- (001) Li$_2$GeF$_6$ surface (#136), slab thickness = 8.8 Å: r2SCAN meta-GGA E$_{surf}$ 0.4 J/m²
- (100) Ti$_5$ZnGa$_2$ surface (#139), slab thickness = 4.0 Å: HISS (remark: doubtful: it includes the strain energy of another functional's geometry) E$_{surf}$ 1.8 J/m²
- (110) LaYAgZn surface (#99), slab thickness = 7.7 Å: PET-MAD-S 1.6 (machine-learned potential) E$_{surf}$ 0.9 J/m²
- (100) MgZnO$_2$ surface (#129), slab thickness = 7.5 Å: rigid-ion Morse (force field) E$_{surf}$ 2.0 J/m²